| Crystal | Symmetry | Functional | Result |
|---|---|---|---|
| ZnNiFeInO5 | P3m1 | r²SCAN+U | spin-spiral energy gain over the lowest collinear state 7.8 meV per magnetic atom; spin-spiral twist rate q 737 ° per nm; real-space periodicity of the spiral magnetic order 5 Å; canting angle from collinear alignment of the spin spiral's closest spins that rotate relative to each other 60 deg |
| Mn5Si3B | P6_3/mcm | r²SCAN | spin-spiral energy gain over the lowest collinear state 0.0 meV per magnetic atom; spin-spiral twist rate q 0 ° per nm; canting angle from collinear alignment of the spin spiral's closest spins that rotate relative to each other 0.00 deg; relative reduction in the energy cost of a spin twist due to competing magnetic couplings 50 % |
| Ba2Mn2F11 | P3_2 | r²SCAN+U | spin-spiral energy gain over the lowest collinear state 0.0 meV per magnetic atom; relative reduction in the energy cost of a spin twist due to competing magnetic couplings 0.00 %; canting angle from collinear alignment of the spin spiral's closest spins that rotate relative to each other 0.00 deg; spin-spiral twist rate q 0 ° per nm |
| La6Gd2O11 | P-3m1 | r²SCAN | spin-spiral energy gain over the lowest collinear state 0.0 meV per magnetic atom; relative reduction in the energy cost of a spin twist due to competing magnetic couplings 20 %; canting angle from collinear alignment of the spin spiral's closest spins that rotate relative to each other 0.00 deg; spin-spiral twist rate q 0 ° per nm |